DFT results

Task: estimate the LDA on rescaled PBEsol geometries result for the open [112̄] step on the (111) surface of Pt (Fm3̄m) (vicinal model: unreconstructed (465), single-height steps, terrace width = 13.8 Å) (remark: the same calculation in r2SCAN+rVV10 missed its lab check).
Answer: step formation energy E_step per unit cell along the step 756 meV and step formation energy β per unit length 158.2 meV/Å

Q: What does r2SCAN+rVV10 on rescaled PBEsol geometries give for the B step (close-packed, with a triangular microfacet) on the (111) surface of Co (Fm-3m) (unreconstructed, one layer high, from the vicinal (221) surface with terraces 7.1 Å wide) (remark: this method missed its lab check)?
A: The step formation energy E_step per unit cell along the step is 439 meV and the step formation energy β per unit length is 177.4 meV/Å.

Q: What does GGA-PBEsol give for the close-packed B-type step (triangular microfacet) on the Ti-terminated (111) surface of TiN (Fm3̄m) (step one layer high on the unreconstructed (221) vicinal surface (terrace width 8.6 Å), edge termination lowest in PBEsol energy at midway μ, least-coordinated atom Ti, 3-fold, N-rich by 0.67 atoms per period relative to bulk and terrace stoichiometry) (remark: the same calculation in r2SCAN+rVV10 missed its lab check; the unreconstructed terrace may be unstable against steps)?
A: The formation energy per step period at the center of the chemical potential range bounded by the pure elements is -529 meV, the E_step per unit length (μ midway between the pure-element limits) is -177.5 meV/Å, the formation energy per step period at the chemical potential of elemental titanium is 767 meV and the formation energy per step period at the chemical potential of elemental nitrogen is -1824 meV.

Task: estimate the GGA-PBEsol result for the open [112̄] step on the (111) surface of NiSi₂ (cubic fluorite, unreconstructed, terrace termination: full Si-Ni-Si layer, step height: one layer, vicinal plane: (597), terrace width: 13.3 Å, edge: second lowest in PBEsol energy at midpoint μ, least coordinated edge atom: Si (CN 5), Si excess over bulk and terraces: 1 per period) (remark: the same calculation in r2SCAN+rVV10 missed its lab check).
Answer: formation energy per step period at the center of the chemical potential range bounded by the pure elements 1174 meV, E_step per unit length (μ midway between the pure-element limits) 177.9 meV/Å, formation energy per step period at the chemical potential of elemental nickel 1513 meV and formation energy per step period at the chemical potential of elemental silicon 836 meV

Task: estimate the LDA on rescaled PBEsol geometries result for the [11̄0]-oriented step edge on the (110) face of Ir (Fm3̄m) (vicinal model: unreconstructed (7 7 1̄), single-height steps, terrace width = 13.4 Å) (remark: the same calculation in r2SCAN+rVV10 missed its lab check; not converged with the slab's thickness or the k-mesh; the unreconstructed terrace may be unstable against steps).
Answer: step formation energy E_step per unit cell along the step -121 meV and step formation energy β per unit length -44.7 meV/Å

Task: estimate the RPBE on rescaled PBEsol geometries result for the step along [0-11] (that of faces tilted towards (100)) on the (211) surface of W (Im-3m) (unreconstructed, one layer high, from the vicinal (12 5 5) surface with terraces 15.5 Å wide) (remark: the same calculation in r2SCAN+rVV10 missed its lab check; depends on the convention for the terraces' area, here their perpendicular projection).
Answer: step formation energy E_step per unit cell along the step 625 meV and step formation energy β per unit length 138.1 meV/Å